{"formula": "perovskite-type CuTa2O6", "sg": "No. 47", "xc": "r2SCAN", "phonon cut-off frequency ν_max [cm⁻¹]": 937, "mean phonon frequency [cm⁻¹]": 361, "Debye temperature ΘD based on the mean phonon frequency ⟨ω⟩ [K]": 692, "width of the largest phonon bandgap [cm⁻¹]": 78, "zero-point vibrational energy (ZPVE) [meV per atom]": 67.1, "cv at 298 K [kJ/(kg K)]": 0.328}
{"formula": "Ag3F8", "sg": "P21/c", "case": "at 300 K", "xc": "r2SCAN", "intragranular κ_lat along the a axis (grain size 100 nm) [W m-1 K-1]": 0.82, "lattice thermal conductivity along the b axis within a single 100 nm grain [W m-1 K-1]": 1.0, "c-axis κph within one 100 nm crystallite [W m-1 K-1]": 1.3}
{"formula": "Ba3YInS6", "sg": "No. 167", "case": "at T = 300 K", "xc": "r2SCAN+rVV10", "frequency at 50% cumulative lattice thermal conductivity [cm⁻¹]": 36, "frequency at 90% cumulative lattice thermal conductivity [cm⁻¹]": 138}
{"formula": "BiAlTeO6", "sg": "No. 163", "case": "at T = 600 K", "xc": "r2SCAN", "cubic force at classical thermal amplitudes (% of harmonic)": 17, "percentage contribution of four-phonon processes to the scattering of heat-carrying phonons": 11, "tunnelling contribution as a percentage of thermal conductivity": 17}
{"formula": "Al2CO", "sg": "No. 122", "xc": "r2SCAN", "mean on-site interatomic force constant (IFC) for Al [N/m]": 286, "mean on-site interatomic force constant (IFC) for C [N/m]": 380, "mean on-site interatomic force constant (IFC) for O [N/m]": 188}
{"formula": "NH4Al(CO3)(OH)2", "sg": "Pnma", "case": "holes", "xc": "HSE06+SOC", "absolute Seebeck coefficient S(T = 300 K) at doping level N = 1e+18 cm⁻³ [μV K⁻¹]": 695, "absolute Seebeck coefficient S(T = 300 K) at doping level N = 1e+19 cm⁻³ [μV K⁻¹]": 496, "absolute Seebeck coefficient S(T = 300 K) at doping level N = 1e+20 cm⁻³ [μV K⁻¹]": 301, "absolute Seebeck coefficient S(T = 300 K) at doping level N = 1e+21 cm⁻³ [μV K⁻¹]": 122}
{"formula": "shirokshinite (K0.5Na0.5MgSi2O5F)", "case": "at T = 600 K", "xc": "r2SCAN", "phononic part of the thermal conductivity [W m-1 K-1]": 4.2, "κL (isotopically pure) [W m-1 K-1]": 4.2, "lattice thermal conductivity including grain-boundary scattering (100 nm grains) [W m-1 K-1]": 4.0, "thermal diffusivity of the lattice [mm²/s]": 1.4, "CV [MJ/(m³ K)]": 3.01, "heat-capacity-weighted anharmonic linewidth (% of frequency)": 4.0}
{"formula": "CuCd2GaS4", "sg": "Cm", "xc": "r2SCAN", "shortest Ga–S bond length [Å]": 2.28, "shortest Cu–S bond length [Å]": 2.30, "shortest Cd–S bond length [Å]": 2.45}